Computed values

Ni3Ga (I4/mmm, tetragonal) (+1.5% strain along [110], no Poisson relaxation) was studied in r2SCAN+rVV10+SOC (remark: doubtful: the average over energy may be far from the value at the Fermi level itself, and can even change the other way), where its density of states within about 0.2 eV of the Fermi level equals 1.317 states/eV per atom.
Within HSE06, AlB2NSb2 (P3m1, trigonal) is found to have a density of states within about 0.2 eV of the Fermi level of 0.032 states/eV per atom, a shear modulus (Hill average) of 80.56 GPa, a Young's modulus (Hill average) of 196.7 GPa, an elastic constant C11 of 244.7 GPa, an elastic constant C12 of 62.20 GPa and an elastic constant C13 of 40.71 GPa.
Within PBEsol, YFeGa5 (P4/mmm) is found to have a density of states within about 0.2 eV of the Fermi level of 0.434 states/eV per atom.
Ir7Zn (Fm-3m, cubic) was studied in PBEsol (remark: doubtful), where its density of states within about 0.2 eV of the Fermi level equals 0.747 states/eV per atom.
CuO2 (R-3m, rhombohedral) was studied in r2SCAN+D3(BJ), where its density of states within about 0.2 eV of the Fermi level equals 0.892 states/eV per atom, its mean Fermi velocity equals 2.260 10⁵ m/s and its energy relative to the Cmcm structure equals -8.66 meV/atom.
Within SOGGA, Ta3Nb3In2 (I4mm, tetragonal) is found to have a density of states within about 0.2 eV of the Fermi level of 0.572 states/eV per atom.
Within WC, RuAgP (F-43m, cubic) is found to have a density of states within about 0.2 eV of the Fermi level of 0.547 states/eV per atom and a mean Fermi velocity of 5.604 10⁵ m/s.
Within LDA, Sr2PdLiAs2 (P-6m2, hexagonal) (ε_[010] = +1%, uniaxial) is found to have a density of states within about 0.2 eV of the Fermi level of 0.571 states/eV per atom.
Within r2SCAN, Ge2MnTe4 (R-3m) is found to have a density of states within about 0.2 eV of the Fermi level of 0.417 states/eV per atom, a spin polarisation near the Fermi level of 59.48 % and a largest spin moment on one atom of 3.895 μB.
Within LDA, In2SnC (P63/mmc, hexagonal) is found to have a density of states within about 0.2 eV of the Fermi level of 0.273 states/eV per atom.
Within r2SCAN, Sc2FeGa4Sn2 (I4/mmm, tetragonal) is found to have a density of states within about 0.2 eV of the Fermi level of 0.239 states/eV per atom, a shear modulus (Hill average) of 35.43 GPa, a Young's modulus (Hill average) of 93.52 GPa, an elastic constant C11 of 167.7 GPa, an elastic constant C12 of 29.76 GPa and an elastic constant C13 of 55.16 GPa.
Within PBEsol, ScPdCu3Ni (R3m, rhombohedral) (+0.5% (0001) biaxial strain) is found to have a density of states within about 0.2 eV of the Fermi level of 0.436 states/eV per atom, an energy relative to the unstrained cell of 0.536 meV/atom and a mean in-plane stress, positive in tension of 1.361 GPa.
Au2Ag6Bi (Immm, orthorhombic) (P = 1.5 GPa) was studied in AM05 (remark: doubtful: the k-mesh, or the interpolation on it, may be too coarse), where its density of states within about 0.2 eV of the Fermi level equals 0.256 states/eV per atom.
Within OFR2, HfIrAg (Cmcm) (on the lattice of HfIrCu) is found to have a density of states within about 0.2 eV of the Fermi level of 0.387 states/eV per atom.
Ba2CuPd3Zn4 (C222, orthorhombic) was studied in r2SCAN, where its density of states within about 0.2 eV of the Fermi level equals 0.441 states/eV per atom.
Within r2SCAN, AgTeS2 (Pmn21, orthorhombic) (P = 2 GPa) is found to have a density of states within about 0.2 eV of the Fermi level of 0.203 states/eV per atom.
Hf2ZrVN4 (Pmmm) was studied in PBEsol (remark: doubtful: the run may have ended in a false, metastable or unconverged electronic or spin state), where its density of states within about 0.2 eV of the Fermi level equals 0.490 states/eV per atom, its shear modulus (Hill average) equals 160.6 GPa, its Young's modulus (Hill average) equals 404.6 GPa and its largest spin moment on one atom equals 0.000 μB.
Within BEEF-vdW, Hf2CS MAX phase (P63/mmc, hexagonal) (-3% (0001) biaxial strain) is found to have a density of states within about 0.2 eV of the Fermi level of 0.168 states/eV per atom, an energy relative to the unstrained cell of 29.81 meV/atom and a mean in-plane stress, positive in tension of -11.06 GPa.
Within WC, Y3Si (R-3m) is found to have a density of states within about 0.2 eV of the Fermi level of 1.736 states/eV per atom and a mean Fermi velocity of 1.992 10⁵ m/s.
CoPd5C2 (C2) was studied in PBEsol, where its density of states within about 0.2 eV of the Fermi level equals 0.544 states/eV per atom.
Within v2-sregTM, Co4PtPd2Ni3 (P4mm, tetragonal) (P = 15 GPa) is found to have a density of states within about 0.2 eV of the Fermi level of 0.967 states/eV per atom, a spin polarisation near the Fermi level of -63.97 % and a largest spin moment on one atom of 1.840 μB.
Within AM05, Co2CuAl3 (P4/mmm, tetragonal) (+1.5% (100) biaxial strain) is found to have a density of states within about 0.2 eV of the Fermi level of 0.428 states/eV per atom, an energy relative to the unstrained cell of 4.577 meV/atom and a mean in-plane stress, positive in tension of 4.034 GPa.
Within PBEsol, Y2Fe2In (Cmmm) is found to have a density of states within about 0.2 eV of the Fermi level of 0.954 states/eV per atom, a shear modulus (Hill average) of 40.95 GPa, a Young's modulus (Hill average) of 106.3 GPa, a Poisson's ratio (Hill average) of 0.298, a longitudinal speed of sound in a polycrystal of 4.607 km/s and a transverse speed of sound in a polycrystal of 2.472 km/s.
Within PBEsol, TiNi2Al5 (P2/m) is found to have a density of states within about 0.2 eV of the Fermi level of 0.610 states/eV per atom, a shear modulus (Hill average) of 55.65 GPa, a Young's modulus (Hill average) of 145.3 GPa, a Poisson's ratio (Hill average) of 0.306, a longitudinal speed of sound in a polycrystal of 6.676 km/s and a transverse speed of sound in a polycrystal of 3.531 km/s.